We ran LAK on r2SCAN geometries on Pmc2₁ MgZnO₂ with an Hf-for-Zn substitution level of 3.12% (6.6×10²⁰ cm⁻³) (ordered alloy, neutral dopants in a periodic supercell, undoped r2SCAN lattice parameters, without SOC) (remark: not checked against measurements) and found that its average energy of the resonant Hf d level in the conduction band (VBM = 0) is 6.13 eV, its lower edge of the Hf d level in the conduction band relative to the VBM is 5.71 eV, its E_max(Hf d level in CB) − E_v is 6.66 eV, its fractional occupancy f of the Hf d resonance in the conduction band is 0.0 % and its fraction of the conduction-band Hf d level localized on Hf is 42 %.
We ran LAK on r2SCAN geometries on Hf-substituted α-Ga₂O₃ (R-3c) ([Hf] = 2.6×10²¹ cm⁻³, 6.25% of Ga sites) (periodically repeated neutral dopants, lattice constants fixed at the undoped r2SCAN values, no SOC) (remark: not checked against measurements) and found that its average energy of the resonant Hf d level in the conduction band (VBM = 0) is 6.55 eV, its lower edge of the Hf d level in the conduction band relative to the VBM is 6.30 eV, its E_max(Hf d level in CB) − E_v is 6.99 eV, its fractional occupancy f of the Hf d resonance in the conduction band is 0.0 % and its fraction of the conduction-band Hf d level localized on Hf is 64 %.